We ran r²SCAN on RbVO2(IO3)2 (P-1) and found that its shear modulus is 14.9 GPa, its Young's modulus is 37.2 GPa, its Poisson ratio is 0.25, its density is 4.37 g/cm³, its hydrostatic bulk modulus is 22.2 GPa and its universal anisotropy index is 1.3.